DFT results

Within r2SCAN, a (1 0 2)-oriented AgVF6 surface [P4_2/mcm] (F-terminated, with F and F beneath, from the bulk band edges) is found to have an ionization potential of 8.2 eV.

a (0001)-oriented SrZn2N2 surface [P-3m1] (Zn-terminated, with N beneath, from the bulk band edges) was studied in HSE06, where its ionization potential equals 4.4 eV.

a (1 1 1)-oriented ZrP2S7 surface [Fddd] (terminated by 2 S, with S, P and 2 S beneath, from the bulk band edges) was studied in r²SCAN+rVV10, where its ionization potential equals 6.4 eV.

a (0 0 1)-oriented Zr3GeO8 surface [I-42m] (terminated by 2 O, with ZrGe beneath, from the bulk band edges) was studied in HSE06, where its ionization potential equals 8.6 eV.